Compound, Symmetry, Theory, Calculated bandgap [eV]
AlScLa2O6, R-3, r²SCAN0, 7.4